Relaxed structures from a DFT study of an ordered monolayer of the aminosilane C16H21NSi (O-H* + R-SiMe2(NMe2) → O-SiMe2R* + HNMe2, R = biphenyl-4-yl) on 4H-SiC(0001), with one OH on each top Si atom

They can include metastable forms, forms that only their symmetry keeps from distorting, and reference structures, such as a clean host or a free molecule. Many lattices were held, and may come from another functional. Learned potentials proposed many of the starting structures, and made any amorphous part.

A slab (38 C, 26 H, 6 O and 25 Si atoms), relaxed in rev-vdW-DF2 with the first 18 atoms held:
95
Lattice="-5.3259 6.1498 0 -5.3259 -3.0749 0 0 0 42" pbc="T T F"
H -2.663 -1.537 1
H -5.326 0 1
H 0 0 1
H -7.989 1.538 1
H -2.663 1.538 1
H -5.326 3.075 1
C -2.663 -1.538 2.098
C -5.326 0 2.098
C 0 0 2.098
C -7.989 1.537 2.098
C -2.663 1.537 2.098
C -5.326 3.075 2.098
Si -4.438 -1.538 2.729
Si -7.101 0 2.729
Si -1.775 0 2.729
Si -4.438 1.537 2.729
Si -7.101 3.075 2.729
Si -4.438 4.612 2.729
C -4.439 -1.537 4.622
C -7.1 0.001 4.626
C -1.776 0.002 4.623
C -4.438 1.536 4.626
C -7.101 3.075 4.627
C -4.439 4.612 4.625
Si -5.327 -3.073 5.256
Si -2.664 -1.535 5.255
Si -5.325 -0.002 5.262
Si -7.99 1.536 5.261
Si -2.663 1.54 5.261
Si -5.324 3.073 5.262
C -2.665 -1.532 7.142
C -0.001 0.001 7.143
C -5.323 -0.005 7.157
C -7.991 1.534 7.154
C -2.661 1.542 7.153
C -5.322 3.069 7.155
Si -6.217 -1.542 7.799
Si -3.544 0.009 7.794
Si -6.215 1.53 7.792
Si -8.877 3.079 7.778
Si -3.548 3.071 7.81
Si -6.214 4.611 7.773
C -6.214 -1.549 9.706
C -3.534 0.017 9.697
C -6.211 1.519 9.692
C -8.87 3.085 9.669
C -3.545 3.072 9.729
C -6.21 4.606 9.656
Si -5.302 -0.017 10.292
Si -7.982 1.551 10.302
Si -5.332 3.068 10.296
Si -7.973 4.62 10.278
Si -5.312 6.129 10.286
Si -2.65 1.541 10.386
O -5.349 3.094 11.945
O -7.853 4.653 11.943
O -5.133 -0.093 11.951
O -7.903 1.649 11.97
O -2.555 1.553 12.04
O -10.51 2.95 11.952
H -8.743 2.015 12.34
H -6.211 2.811 12.326
H -3.351 -1.195 12.385
H -5.955 -0.327 12.428
H -5.924 5.518 12.358
Si -2.721 1.581 13.705
H -5.231 1.548 13.936
H -7.165 0.809 14.141
H -4.524 3.137 14.238
H -5.353 -2.631 14.397
H -5.844 -0.38 14.35
C -4.381 2.058 14.385
C -6.921 -0.211 14.469
C -2.147 0.005 14.59
C -0.781 -0.187 14.875
H -4.126 -0.703 15.12
C -3.05 -0.845 15.252
H -4.37 1.851 15.47
H -7.114 -0.281 15.553
C -5.673 4.98 15.76
H -4.601 4.849 15.931
C -7.949 4.312 16.135
C -6.584 4.132 16.411
H -8.694 3.702 16.654
H -7.624 1.655 16.769
C -6.106 3.083 17.337
C -6.754 1.838 17.404
C -4.964 3.278 18.133
H -4.458 4.247 18.125
H -6.767 -0.158 18.22
C -6.263 0.813 18.212
C -4.476 2.256 18.948
C -5.118 1.015 18.984
H -4.726 0.211 19.61
H -3.591 2.433 19.564
